Simulation summary

RPBE on rescaled rev-vdW-DF2 geometries run on F diffusion into the Mo(111) surface, most weakly bound atom of a 9.7 atoms/nm² F adlayer (5 per cell), the rest remaining adsorbed, from its most stable subsurface site within 2.15 Å of the surface to its most stable site at a depth of 2.15–4.3 Å (remark: not checked against measurements; metastable, as a structure with another adatom moved lies lower) finished: overall activation energy (no ZPE) = 0.38 eV
rev-vdW-DF2//r²SCAN+rVV10 run on fluorinated α-Al₂O₃(0001) with 10.2 F/nm², ligand transfer F* + SiCl3(CH3) → Cl* + SiFCl2(CH3), which hands Cl to a top Al atom (originally bonded to 2 O and 2 F), 1.37 nm^2 surface supercell (remark: r2SCAN+rVV10 missed its lab check on barriers; a more strongly bound state lies off this path; the barrier may be largely the molecule's release from another site; the starting site has a lower form) finished: effective barrier including desorption, defined as the largest rise from any state to a later state = 0.53 eV
RPBE on rescaled rev-vdW-DF2 geometries run on inward diffusion of B at the Al-terminated Al3Ti(110) surface, 1.4 B atoms/nm², from its most stable site up to 2.15 Å deep to that 2.15 to 5 Å deep (remark: not checked against measurements) finished: overall activation energy (no ZPE) = 1.41 eV
r²SCAN+rVV10 run on hydroxylated wurtzite ZnO(0001) surface with a bridging OH density of 5.6 nm⁻², reaction O-H* + Ti(OiPr)4 → O-Ti(OiPr)3* + iPrOH (first ligand exchange), periodic surface cell, 1.08 nm² (remark: this method missed its lab check on barriers; the polar slab has an unscreened field) finished: energetic span of the reaction path, desorption included (largest rise from any state to a later one) = 0.96 eV
rev-vdW-DF2//r²SCAN+rVV10 run on amorphous InGaZnO₄ with a surface OH density of 6.9 nm⁻², reaction O-H* + W(NtBu)2(NMe2)2 → O-W(NtBu)2(NMe2)* + HNMe2 (first ligand exchange), slab area 1.16 nm² per cell (remark: r2SCAN+rVV10 missed its lab check on barriers; one patch of a glass that a learned potential made) finished: overall barrier for reaction and desorption, taken as the largest uphill energy difference from any earlier to any later state = 0.59 eV
r²SCAN+rVV10 run on GaN(0001) with Cl:Ga(top) = 3:4, ligand transfer Cl* + HCOOH → HCOO* + HCl, which hands HCOO to a top Ga atom (originally bonded to 3 N and 2 Cl), 1.05 nm^2 surface supercell (remark: this method missed its lab check on barriers; a higher saddle may lie on the way; includes a rearrangement after desorption; the polar slab has an unscreened field) finished: effective barrier including desorption, defined as the largest rise from any state to a later state = 1.29 eV
r²SCAN+rVV10 run on bixbyite In₂O₃(111) ALD starting surface with 3.4 bridging hydroxyls (OH) per nm², reaction O-H* + O-In(NMe2)2* → (O)2In(NMe2)* + HNMe2 (later ligand exchange; following O-H* + In(NMe2)3 → O-In(NMe2)2* + HNMe2; the grafted In is bonded to two O of the surface), periodic surface cell, 1.78 nm² (remark: this method missed its lab check on barriers; other bonds change too; the path ends above the lowest product, and the step's own rise may be far lower) finished: energetic span of the reaction path, desorption included (largest rise from any state to a later one) = 2.18 eV
BEEF-vdW on rescaled rev-vdW-DF2 geometries run on O migration toward the Si-terminated (011) face of IrSi from below, axes b < a < c, O adlayer of 10.2 atoms/nm² (8 per cell), minimum-energy site ≤ 2.15 Å deep → minimum-energy surface site, for the most weakly bound atom with the rest left on the surface (remark: not checked against measurements; the layer reconstructs the surface, and other reconstructions may be lower; a whole plane shifted sideways, so it may depend on the slab's size; the highest saddle may be that of a move along the surface; the saddle leads to a state with a displaced host atom) finished: overall activation energy (no ZPE) = 1.56 eV
ωB97M-V//r²SCAN+rVV10 run on amorphous HfO2 with 6.7 F per nm², ligand transfer F* + SiCl(CH3)3 → Cl* + SiF(CH3)3, which hands Cl to a top Hf atom (originally bonded to 5 F and 1 O), 1.19 nm² cell (remark: r2SCAN+rVV10 missed its lab check on barriers; a more strongly bound state lies off this path; one patch of a glass that a learned potential made; the barrier may be largely the molecule's release from another site; the surface is metastable, as it has a lower form) finished: effective barrier including desorption, defined as the largest rise from any state to a later state = 0.94 eV
r²SCAN+rVV10 on rescaled rev-vdW-DF2 geometries run on C out-diffusion at the stepped Ru(101̄5) surface, 1.0 × 10¹⁴ C atoms/cm², migration from the most favorable site 2.15–4.3 Å deep to the most favorable one no deeper than 2.15 Å (remark: the same calculation in rev-vdW-DF2 missed its lab check) finished: overall activation energy (no ZPE) = 1.60 eV
RPBE on rescaled rev-vdW-DF2 geometries run on inward migration of sulfur at the Si/Ti-terminated (0001) surface of Ti₅Si₃, from the most stable adsorbed state of S to its most stable absorbed state at depth ≤ 2.15 Å, at 2.1 atoms/nm² (remark: not checked against measurements) finished: overall activation energy (no ZPE) = 2.99 eV
rev-vdW-DF2 run on F migration toward the Sc-terminated (010) face of ScSi from below, axes c < a < b, 1.7 F atoms/nm², from its most stable site 2.15 to 4.3 Å deep to that up to 2.15 Å deep (remark: not checked against measurements) finished: overall activation energy (no ZPE) = 1.73 eV, zero-point energy (ZPE) contribution to the activation barrier = -0.02 eV, prefactor of the rate constant at 300 °C = 6.6e+12 s⁻¹